Calculated properties

Compound; System; Functional; Remark; O 1s binding energy shift without final-state effects, relative to the O average in the defect-free film [eV]; ΔE_B(O 1s, initial state) with respect to the same site in the defect-free cell [eV]
InGaZnO4 (amorphous, low density, 5.24 g/cm³); "O atom (bonded to 1 In, 1 Ga and 1 Zn; 3.47 Å from the defect) at an O vacancy holding two H (charge +2; as one H on metal and a hydroxyl; the missing O was bonded to 1 In, 1 Ga and 1 Zn; nearest metals Ga at 1.6 Å, Zn at 2.0 Å, Zn at 3.0 Å, In at 3.0 Å and In at 3.6 Å)"; r2SCAN; "not checked against measurements; a learned potential made the glass; without the cell's charged background, about 0.2 eV higher per unit of positive charge; with the core hole its sign may differ"; 0.38; 0.08